PBE0-D3(BJ)//ωB97X-D3(BJ) gives gaseous Ru(O2CH)⁺ (triplet, cation of: (formato)ruthenium) a relative electronic energy of the quintet state (triplet = 0) of 0.19 eV. PBE0-D3(BJ)//ωB97X-D3(BJ) gives gaseous TaBr (name: tantalum monobromide) (remark: a ground state's spin is unsure) a relative electronic energy of the quintet state (triplet = 0) of -0.19 eV. B2GP-PLYP-D3(BJ)//ωB97X-D3(BJ) predicts that gaseous V(SH)2⁺ (triplet, cation of: bis(sulfanyl)vanadium) (remark: spin-contaminated) has a relative electronic energy of the quintet state (triplet = 0) of 0.64 eV. PBE0-D3(BJ)//ωB97X-D3(BJ) gives gaseous Ta(NEt2) (name: (diethylamido)tantalum) a relative electronic energy of the quintet state (triplet = 0) of 0.15 eV. PBE0-D3(BJ)//ωB97X-D3(BJ) predicts that gaseous WF2 (name: tungsten difluoride) (remark: a ground state's spin is unsure) has a relative electronic energy of the quintet state (triplet = 0) of 0.05 eV. r2SCAN-D4//ωB97X-D3(BJ) predicts that gaseous RuF2(NH2)⁺ (triplet, cation of: amidodifluororuthenium) has a relative electronic energy of the quintet state (triplet = 0) of 0.18 eV. PBE0-D3(BJ)//ωB97X-D3(BJ) gives gaseous OsCp⁻ (triplet, anion of: (cyclopentadienyl)osmium) (remark: a ground state's spin is unsure) a relative electronic energy of the quintet state (triplet = 0) of 0.27 eV. ωB97M-V//ωB97X-D3(BJ) predicts that gaseous Re(O)Me (name: methyloxorhenium) has a relative electronic energy of the quintet state (triplet = 0) of 0.26 eV.